GGA-PBEsol gives the (1 1 0) surface of TiRuFeGe (F4̄3m, No. 216) (4.2 Å thick film) (remark: doubtful) a specific surface energy of 2.3 J/m2.